DFT results

We ran DD-RSH-CAM on a Cr interstitial defect (Cr(i)) in GaP (remark: a lower state may be missing; a less sure level; less sure for a partly filled d or f shell; a charge may not be stable; this method missed its lab check) and found that its transition level above valence band (+2/+1) is 0.13 eV and its transition level below conduction band (+2/+1) is 2.19 eV.

We ran r2SCAN-D4//ωB97X-D3(BJ) on the gas-phase dissociative ionization e⁻ + SeHCl → SeH + Cl⁺ + 2 e⁻ (remark: not checked against measurements) and found that its thermochemical threshold energy at 0 K is 15.56 eV.

When a Ga atom (bonded to 4 O; 3.84 Å from the defect) at an O vacancy (charge 0; the missing O was bonded to 1 In and 2 Ga; nearest metals Ga at 1.6 Å, Ga at 1.7 Å, In at 2.0 Å, Ga at 3.0 Å and Ga at 3.3 Å) in In-Ga-Zn oxide (amorphous, 1:4:1 metal atomic ratio) is calculated with r2SCAN (remark: such values missed their lab check; a learned potential made the glass; the sign means little, as η is near 1), the quadrupole coupling C_Q of ⁷¹Ga is 13.3 MHz and the field-gradient asymmetry η is 0.94.

When the ligand transfer F* + Sn(acac)2 → acac* + SnF(acac), which hands acac to a top Zr atom (originally bonded to 6 F) on β-ZrF4 (-111) surface (1.80 nm² surface cell) is calculated with r2SCAN+rVV10 (remark: not checked against measurements), the reaction energy (from the separated reactants to the separated products) is -0.63 eV, the reaction energy (from the separated reactants to the adsorbed products, before desorption) is -1.98 eV and the desorption energy of the gaseous product is 1.35 eV.

When the pre-reaction complex of the gas-phase ligand exchange AlCl3 + SiH2I2 → AlCl2I + SiH2ClI (spin multiplicity 1) is calculated with ωB97X-D3(BJ), the Al-Cl distance (bond that the reaction breaks) is 2.11 Å, the Al-Cl Mayer bond order (bond that the reaction breaks) is 1.12, the Si-I distance (bond that the reaction breaks) is 2.47 Å, the Si-I Mayer bond order (bond that the reaction breaks) is 0.99, the Al-I distance (bond that the reaction forms) is 2.72 Å and the Al-I Mayer bond order (bond that the reaction forms) is 0.50.

We ran ωB97X-D3(BJ) on gaseous TeO2Cl (name: chlorodioxotellurium) and found that its shortest Te-O distance (center to ligand) is 1.766 Å, its longest Te-O distance (center to ligand) is 1.914 Å, its Te-Cl distance is 2.320 Å, its smallest Cl-Te-O angle is 97 degrees, its largest Cl-Te-O angle is 103 degrees and its O-Te-O angle is 105 degrees.

When intact adsorbed BCl3 on (-111)-oriented monoclinic HfO2 after surface hydroxylation (2.3 × 10¹⁴ terminal and 2.3 × 10¹⁴ bridging OH groups/cm²) (surface concentration Γ = 0.76 nm⁻²) is calculated with r2SCAN on r2SCAN+rVV10 geometries (remark: a bond of the surface opens), the shift of the vacuum level by the adsorbate (relative to the adsorbate-free surface) is 0.44 eV.

When a near-interface Al_In defect in a-Al2O3/In2O3(001) (bixbyite) (1.1 Å deep in bixbyite-phase In2O3, relative to interface 1) is calculated with TASK (remark: one site in one model; one charge is only metastable; the same calculation in HSE06 missed its lab check), the transition level above valence band of bixbyite In2O3 (+2/+1) is -0.37 eV.

When Ga-site Cr (CrGa) in InGaZnO4 in P2/m (Ga and Zn ordered in rows, charge +1, spin 1, about Cs symmetry, nucleus: In with 6 O at 2.16 to 2.27 Å, 3.61 Å from the atom with the most spin) is calculated with r2SCAN on HSE06 geometries, the quadrupole coupling eQVzz/h of ¹¹⁵In is 200 MHz and the net spin on the atom (in its Voronoi cell) is 0.004 electrons.

We ran scalar-relativistic LDA on an isolated neutral Te–Lu atom pair (lowest-energy state found, with respect to the isolated atoms) (remark: not checked against measurements) and found that its interaction energy (1.5 Å apart) is 34.45 eV, its interaction energy (1.6 Å apart) is 22.26 eV, its interaction energy (1.8 Å apart) is 7.498 eV, its interaction energy (2 Å apart) is 0.190 eV, its interaction energy (2.2 Å apart) is -3.252 eV and its interaction energy (2.4 Å apart) is -4.622 eV.

When the band of the rock of CH3 bonded to N (mixed with the antisymmetric deformation of CH3 bonded to N; the highest in wavenumber of 5 such; one mode per cell) at the reacting site after the step O-H* + SiMe2(NMe2)2 → O-SiMe(NMe2)2* + CH4 on alpha-cristobalite SiO2 (101) surface carrying 4.9 × 10¹⁴ single silanols/cm² (cell area 1.6 nm²) is calculated with rev-vdW-DF2 (remark: such values missed their lab check in r2SCAN+rVV10; the product may have lower forms), the harmonic wavenumber is 1286 cm-1.

When the etch step (*N)2(*NH)Si(NH2) + H2O(g) → (*N)(*NH)Si(NH2)(OH) + *NH (H2O breaking the Si-N back bond (to *N)) on amorphous Si3N4 substrate covered with NH2 at 4.3 per nm² and NH at 4.3 per nm² (initial coordination shell of the reacting Si: 4 N at 1.71, 1.71, 1.81 and 1.85 Å, scissile bond 1.85 Å, supercell area 1.16 nm²) is calculated with r2SCAN+rVV10 (remark: one patch of a glass that a learned potential made; one site of one small amorphous model; the surface is metastable, as it has a lower form), the zero-point correction to the activation barrier (from the adsorbed state) is 0.00 eV, the zero-point correction to the transition-state energy (relative to the separated reactants) is 0.12 eV and the zero-point correction to the adsorption energy before reaction is 0.11 eV.

When magnesium-doped ZrO2, monoclinic P21/c polymorph, 3.12% cation-site substitution, 1.56% of O sites vacant as compensation (coherent with the (001) plane of the polar phase at +1% biaxial strain, in its own most stable orientation, one SQS supercell (Zr31MgO63)) is calculated with r2SCAN+rVV10 (remark: not checked against measurements), the mean static permittivity (at fixed strain) is 20.0, the static permittivity normal to the film (at fixed strain, with its long axis along the film's normal and its twofold axis in the film's plane) is 16.6, the mean optical permittivity is 4.83, the lowest principal static permittivity (at fixed strain) is 16.4, the middle principal static permittivity (at fixed strain) is 21.6 and the highest principal static permittivity (at fixed strain) is 22.0.

When polar orthorhombic (Pca21) HfO2 with Si on 6.25% of the cation sites ((001) film at 0% biaxial strain, one quasi-random Hf30Si2O64 cell, lowest unconstrained path found for polarization reversal in 32 formula units) is calculated with HSE06 on r2SCAN+rVV10 geometries, the theoretical band gap (at the transition state) is 6.2 eV.

When Ga-doped wurtzite Al0.75Sc0.25N with Ga on 8.33% of cation sites (single-domain (0001) epitaxial film, -1% biaxial strain, alloy modeled by one Al32Sc12Ga4N48 SQS) is calculated with r2SCAN+rVV10 (remark: this method missed its lab check), the piezoelectric constant d33,f of a clamped film (along its normal) is 6.52 pm/V.

When Bi-doped tetragonal (P42/nmc) ZrO2 with Bi on 6.25% of cation sites and compensating vacancies on 1.56% of O sites (fully relaxed, single Zr30Bi2O63 SQS) is calculated with PBEsol (remark: not checked against measurements), the mean optical permittivity is 5.70.

We ran ωB97M-V//ωB97X-D3(BJ) on the gas-phase dissociative electron attachment e⁻ + SbMe2(iPr) → SbMe2 + iPr⁻ (remark: not checked against measurements) and found that its thermochemical threshold energy at 0 K is 2.52 eV.

When N replacing O in amorphous Al2O3 between platinum (111) electrodes (1.1 Å from the outermost atomic plane of the electrode at interface 1, coordinated by 2 Al and 1 Pt, 9.9×10¹³ cm⁻²) is calculated with r2SCAN (remark: one site in one model; the defect moves or rebonds away from this site; includes a wider rearrangement of the stack; not checked against measurements), the formation energy at the electrode's Fermi level (against N2 molecules and O2 molecules) is 3.86 eV.

When zinc blende Zn0.67Mg0.33O with Be on 8.33% of the cation sites (stress-free, one quasi-random Zn28Mg16Be4O48 cell) is calculated with PBEsol (remark: not checked against measurements), the lattice constant a is 4.488 Å.

When an O interstitial defect (O(i)) in Al7BN8 in Cm (ordered alloy) is calculated with r2SCAN with HSE06 band edges (remark: a lower state may be missing; the guest may have taken a host atom's site), the highest stable charge is 2 e.

We ran PBE0-D3(BJ) on gaseous SiF4 and found that its dipole moment is 0.00 D, its HOMO energy is -12.80 eV, its theoretical HOMO-LUMO gap is 12.28 eV, its zero-point energy is 33.0 kJ/mol and its standard entropy at 298 K is 284 J/(mol K).

When Si(100)-(2×1) with one OH and one H on each dimer (OH all on the same side of the row) and adsorbed F2 (coverage 0.85 per nm², reacted: split into 2 × F (on Si), 1 F-F bond opened) is calculated with ωB97M-V//r2SCAN+rVV10 (remark: not checked against measurements), the reactive adsorption energy from the gas (negative if exothermic) is -8.30 eV.

We ran harmonic transition-state theory on optB88-vdW//rev-vdW-DF2 on the reaction Ta(N(CH3)2)2* → Ta(CH3NCH2)(N(CH3)2)* + H* on Si-terminated TaSi2(10-12) (remark: the same calculation in rev-vdW-DF2 missed its lab check on barriers; the barrier may be too low, as DFT didn't follow the whole path) and found that its log10 of the forward rate constant in s⁻¹ (200 °C) is 0.2, its log10 of the forward rate constant in s⁻¹ (300 °C) is 2.4, its log10 of the forward rate constant in s⁻¹ (400 °C) is 3.9 and its log10 of the backward rate constant in s⁻¹ (300 °C, per site at unit coverages) is 2.7.

We ran rev-vdW-DF2 on CH4(a) → CH3(a) + H(a) on the Al-terminated (110) face of Al3Ti (remark: not checked against measurements) and found that its reaction energy (each species adsorbed separately) is 0.50 eV.

When an ordered alloy with C substituting for 1 of 8 N atoms in AlN in P6_3mc (wurtzite structure, neutral Al8N7C cell of symmetry Cm, in tension along [0001], other stresses relaxed) is calculated with PBEsol (remark: the cell distorts with no load, and only one orientation of that was followed), the true tensile stress (at 15% tensile strain) is 38.9 GPa and the true tensile stress (at 17.5% tensile strain) is 37.9 GPa.

When the reaction HfCl4 → HfCl3* + Cl* on bare W(110) (1.13 nm² cell, gas at 10 Pa) is calculated with transition-state theory on rev-vdW-DF2//r2SCAN+rVV10 (remark: this method missed its lab check on sticking probabilities), the Arrhenius activation energy of the reaction from the adsorbed state (250 °C) is 0.12 eV, the log10 of the rate constant of the reaction from the adsorbed state in s⁻¹ (250 °C) is 11.0 and the log10 of the forward rate per site in s⁻¹, ignoring the reverse reaction (250 °C) is 4.1.

We ran r2SCAN on an O atom (bonded to 2 In and 1 Zn; 3.87 Å from the defect) at an O vacancy holding one H (charge -1; as H on metal; the missing O was bonded to 1 In, 1 Ga and 1 Zn; nearest metals In at 1.7 Å, In at 2.0 Å, In at 2.3 Å, Zn at 2.3 Å and Zn at 3.7 Å) in In-Ga-Zn oxide (amorphous, 5:1:6 metal atomic ratio) (remark: such values missed their lab check; a learned potential made the glass; the structure isn't a minimum in HSE06; metals trap two of the electrons, and in HSE06 such forms are almost never as stable as charge +1) and found that its quadrupole coupling C_Q of ¹⁷O is 5.34 MHz and its field-gradient asymmetry η is 0.19.

When the gas-phase dissociative electron attachment e⁻ + SiMe2(SiMe3) → SiMe(SiMe3)⁻ + CH3 is calculated with PBE0-D3(BJ)//ωB97X-D3(BJ) (remark: not checked against measurements), the thermochemical threshold energy at 0 K is 1.85 eV.

When the reaction of aqueous HF plus H3O⁺ that breaks the Ge–N bond in a Ge(OH)3-NHGe(OH)3 cluster representing the oxidized surface of germanium nitride (3 more waters included explicitly, 1 mol dm⁻³ etchant with its components already associated, proceeds associatively) is calculated with r2SCAN-D4/SMD//B3LYP-D4 (remark: this method missed its lab check; the change with temperature is unreliable), the log10 of the Eyring rate per bond in s⁻¹ (80 °C, 1 mol/L of preassociated etchant) is 8.0.

When gaseous HfF3(NH2) (name: amidotrifluorohafnium) is calculated with binary-encounter-Bethe (BEB) theory on Hartree-Fock orbitals with an ωB97M-V threshold (remark: not checked against measurements; Hartree-Fock's electronic state may differ from DFT's), the peak total electron-impact ionization cross section is 8.40 Å² and the electron energy at the peak of the ionization cross section is 106 eV.

We ran transition-state theory on optB88-vdW//r2SCAN+rVV10 on MoCl5 adsorbed on a full inhibitor layer of butanethiol (bound by BuSH + OH* → C4H9S* + H2O; 3.0 per nm²), less one molecule per cell, on hydroxylated m-ZrO2(-111) with 4.5 bridging OH/nm² (1.33 nm² supercell) (remark: not checked against measurements; with estimated vibrations) and found that its Arrhenius activation energy of molecular desorption (400 °C) is 2.18 eV, its log10 of the rate constant of molecular desorption in s⁻¹ (250 °C) is -3.3, its log10 of the rate constant of molecular desorption in s⁻¹ (400 °C) is 1.4 and its log10 of the rate constant of molecular desorption in s⁻¹ (550 °C) is 4.4.

We ran r2SCAN on Si-site Al at the Σ11 symmetric tilt grain boundary with (113) boundary plane and [1-10] tilt axis in fluorite NiSi2 (solute swapped for a Si atom 3.1 Å from the plane of the boundary, one per 0.72 nm² of boundary area) (remark: not checked against measurements) and found that its segregation energy from a substitutional site in bulk NiSi2 (negative if bound) is 0.50 eV.